Mg2Pt3Zn2 [C2/m] was studied in DFT (r2SCAN), where its free-carrier plasma energy without interband screening equals 5.93 eV, its minimum principal-axis bare plasma energy ħω_p,min equals 5.84 eV, its localized surface plasmon resonance quality factor −ε1/ε2 at 633 nm equals 0.69, its percentage of solar radiation absorbed by an opaque slab equals 30 %, its luminous transmittance T_lum for a 10 nm thin film equals 30 % and its energy width ΔE of the hyperbolic window equals 0.00 eV.
CsGdFeO3 [P21/m] was studied in hybrid DFT (HSE06), where its calculated bandgap equals 2.59 eV.
LaYP2 [R-3m] was studied in r2SCAN+rVV10, where its calculated bandgap equals 0.00 eV.
Within r2SCAN+rVV10 shifted to the HSE06 gap, triclinic Bi₂CdF₁₂ [P1̄] is found to have a long-wavelength refractive index of 1.61, an ε∞ of 2.61, a 589 nm refractive index of 1.64, a long-wavelength Δn of 0.019, a refractive-index anisotropy at 589 nm of 0.020 and a Vd of 32.
CeNiAsO [P4/nmm] was studied in DFT (r2SCAN), where its ΔHf equals -2.04 eV per atom.
Within DFT (r2SCAN), orthorhombic NdPd₂Si [Pnma] is found to have a spectral reflectance R(λ) at 450 nm of 44 %, a spectral reflectance R(λ) at 550 nm of 54 %, a spectral reflectance R(λ) at 633 nm of 54 % and a spectral reflectance R(λ) at 650 nm of 55 %.
tetragonal SrPtZn [P4/nmm] was studied in DFT (r2SCAN), where its abs(CQ) for Zn equals 1.54 MHz and its highest Zn NQR frequency equals 0.463 MHz.
KAgCrO4 [P21/m] was studied in DFT (r2SCAN), where its electron effective mass equals 3.60 m_0.
Within r2SCAN+rVV10, cubic KAg₃TiS₄ [P4̄3m] is found to have an average Bader charge of K of 0.85 e, an average Bader charge of Ag of 0.38 e, an average Bader charge of Ti of 1.74 e and an average Bader charge of S of -0.93 e.
Within DFT (r2SCAN), Ca3Ni8Ag [R3m] is found to have a magnetic moment of 0.21 μB per atom.
Within r2SCAN+rVV10, monoclinic UPo₃ [P2₁/m] is found to have an average Bader charge of U of 1.60 e and an average Bader charge of Po of -0.53 e.
monoclinic C₁₄H₁₉N₃ [P2₁] was studied in r2SCAN+rVV10 shifted to the HSE06 gap, where its long-wavelength refractive index equals 1.69, its ε∞ equals 2.85, its 589 nm refractive index equals 1.72, its long-wavelength Δn equals 0.089, its refractive-index anisotropy at 589 nm equals 0.097 and its Vd equals 35.
Within DFT (r2SCAN), cubic UV₂Al₂₀ [Fd3̄m] is found to have a number of 3p electrons per aluminum atom in filled states of 2.1 and an occupied Al 3p band center relative to the Fermi level of -4.31 eV.
multilayer Ti₃C₂ MXene was studied in DFT (r2SCAN), where its dNN(Ti–C) equals 2.06 Å.
Within hybrid DFT (HSE06), tetragonal Ba₅BiAs₂ [I4/mcm] is found to have a calculated bandgap of 0.13 eV.
Within r2SCAN+rVV10, orthorhombic Ba(H₂S)(SH)₂ [Pmc2₁] is found to have an effective mass of electrons in the layer plane of 0.67 m_0, a me* (DOS) of 0.91 m_0, a Nc at 300 K of 2.2e+19 cm⁻³, a ΔE to next CB of 0.22 eV, a hole effective mass mp* of 5.0 m_0 and an effective hole mass in the layer plane of 4.5 m_0.